We ran transition-state theory on r2SCAN+rVV10 on the reaction Hf-O + NH3 → Hf-NH2 + H-O of one molecule with one Hf-O bond in non-crystalline Hf2Si2O5N2 (for one typical 2.03 Å bond joining the target Hf (neighbors: 5 O, 1 N) to the leaving O (neighbors: 1 Si, 2 Hf, angles to this bond 84° and 131°)) (remark: not checked against measurements; a learned potential made the glass; other bonds change too; includes the molecule's move from another atom, where it may react more easily; the attacked bond doesn't fully break; no tunnelling or back reaction) and found that its log10 of the frequency factor in s⁻¹ at 25 °C, zero-point term included is 13.9, its log10 of the frequency factor in s⁻¹ at 400 °C, zero-point term included is 13.4 and its log10 of the frequency factor in s⁻¹ at 900 °C, zero-point term included is 13.3. We ran transition-state theory on r2SCAN+rVV10 on the reaction Si-O + CH3OH → Si-OCH3 + H-O of one molecule with one Si-O bond in borophosphosilicate glass (BPSG) with 3 B and 2 P atoms per 14 Si atoms (Si28B6P4O75 cell) (cleavage of one 1.66 Å bond chosen for a low-lying transition state, between an attacked Si bonded to 4 O and a leaving O bonded to 1 P and 1 Si with a bond angle of 123°) (remark: not checked against measurements; the glass is a bond-switching model; other bonds change too; rough, as the saddle's unstable mode wasn't resolved; a higher saddle may lie on the way; no tunnelling or back reaction) and found that its log10 of the frequency factor in s⁻¹ at 25 °C, zero-point term included is 12.3, its log10 of the reaction rate constant k in s⁻¹ at 400 °C, starting from the molecular precursor state beside the bond is 7.3, its log10 of the frequency factor in s⁻¹ at 400 °C, zero-point term included is 12.1, its log10 of the reaction rate constant k in s⁻¹ at 900 °C, starting from the molecular precursor state beside the bond is 9.3 and its log10 of the frequency factor in s⁻¹ at 900 °C, zero-point term included is 12.1. When the reaction Ge-Se + HBr → Ge-Br + H-Se of one molecule with one Ge-Se bond in non-crystalline GeSe2 (one scissile bond of 2.5 Å selected for a low-lying transition state, with 3 Se around the target Ge and 2 Ge around the leaving Se, whose other bond is at 93° to it) is calculated with transition-state theory on r2SCAN+rVV10 (remark: not checked against measurements; a learned potential made the glass; no tunnelling or back reaction), the log10 of the frequency factor in s⁻¹ at 25 °C, zero-point term included is 12.7, the log10 of the reaction rate constant k in s⁻¹ at 400 °C, starting from the molecular precursor state beside the bond is 7.8, the base-10 logarithm of the per-bond reaction rate in s⁻¹ under equilibrium with the gas phase (p = 1 bar, T = 400 °C) is 4.0, the log10 of the frequency factor in s⁻¹ at 400 °C, zero-point term included is 12.2, the log10 of the reaction rate constant k in s⁻¹ at 900 °C, starting from the molecular precursor state beside the bond is 9.5 and the base-10 logarithm of the per-bond reaction rate in s⁻¹ under equilibrium with the gas phase (p = 1 bar, T = 900 °C) is 4.6. When the reaction Si-CH3 + H2S → Si-SH + CH4 of one molecule with one Si-CH3 bond in Si27C18O45H54 model of porous organosilicate glass (SiCOH) with two methyls for every three silicon atoms (attack on Si bonded to 3 O and 1 C, cleaving one 1.84 Å bond to C that carries 3 H and 1 Si, at 111°, 111° and 112° to that bond, site chosen for low TS energy) is calculated with transition-state theory on r2SCAN+rVV10 (remark: not checked against measurements; the glass is a bond-switching model; no tunnelling or back reaction), the log10 of the frequency factor in s⁻¹ at 25 °C, zero-point term included is 11.7, the log10 of the reaction rate constant k in s⁻¹ at 400 °C, starting from the molecular precursor state beside the bond is -6.6, the base-10 logarithm of the per-bond reaction rate in s⁻¹ under equilibrium with the gas phase (p = 1 bar, T = 400 °C) is -10.7, the log10 of the frequency factor in s⁻¹ at 400 °C, zero-point term included is 11.2, the log10 of the reaction rate constant k in s⁻¹ at 900 °C, starting from the molecular precursor state beside the bond is 0.8 and the base-10 logarithm of the per-bond reaction rate in s⁻¹ under equilibrium with the gas phase (p = 1 bar, T = 900 °C) is -3.8. When the reaction Ta-O + CH3OH → Ta-OCH3 + H-O of one molecule with one Ta-O bond in non-crystalline Ta2O5 (a single typical 2.11 Å bond between the attacked Ta (bound to 6 O) and the leaving O (bound to 3 Ta, angles to the bond 104° and 127°)) is calculated with transition-state theory on r2SCAN+rVV10 (remark: not checked against measurements; a learned potential made the glass; other bonds change too; the attacked bond doesn't fully break; no tunnelling or back reaction), the log10 of the frequency factor in s⁻¹ at 25 °C, zero-point term included is 15.2, the log10 of the frequency factor in s⁻¹ at 400 °C, zero-point term included is 14.1 and the log10 of the frequency factor in s⁻¹ at 900 °C, zero-point term included is 13.8. We ran transition-state theory on r2SCAN+rVV10 on the reaction Ge-Se + HF → Ge-F + H-Se of one molecule with one Ge-Se bond in non-crystalline GeSe (a 2.37 Å bond chosen as representative, in a 107° Ge–Se–Ge bridge, with 2 Se and 2 Ge on the attacked Ge and 2 Ge on the leaving Se) (remark: not checked against measurements; a learned potential made the glass; other bonds change too; no tunnelling or back reaction) and found that its log10 of the frequency factor in s⁻¹ at 900 °C, zero-point term included is 12.7. We ran transition-state theory on r2SCAN+rVV10 on the reaction Na-O + NH3 → Na-NH2 + H-O of one molecule with one Na-O bond in non-crystalline Na2Si2O5 (at a representative 2.24 Å Na–O bond, with the attacked Na coordinated by 5 O, and the leaving O by 1 Si and 3 Na at 86°, 116° and 120° to that bond) (remark: not checked against measurements; a learned potential made the glass; other bonds change too; the attacked bond doesn't fully break; a higher saddle may lie on the way; no tunnelling or back reaction) and found that its log10 of the frequency factor in s⁻¹ at 25 °C, zero-point term included is 14.3, its log10 of the frequency factor in s⁻¹ at 400 °C, zero-point term included is 13.8 and its log10 of the frequency factor in s⁻¹ at 900 °C, zero-point term included is 13.7. We ran transition-state theory on r2SCAN+rVV10 on the reaction Si-O + HCl → Si-Cl + H-O of one molecule with one Si-O bond in non-crystalline HfSiO4 (for one representative 1.62 Å Si–O bond, attacked Si coordinated by 4 O, leaving O by 2 Si, Si–O–Si angle 138°) (remark: not checked against measurements; a learned potential made the glass; other bonds change too; includes the molecule's move from another atom, where it may react more easily; rough, as the saddle's unstable mode wasn't resolved; the attacked bond doesn't fully break; no tunnelling or back reaction) and found that its log10 of the frequency factor in s⁻¹ at 25 °C, zero-point term included is 12.2, its log10 of the frequency factor in s⁻¹ at 400 °C, zero-point term included is 12.6 and its log10 of the frequency factor in s⁻¹ at 900 °C, zero-point term included is 12.8.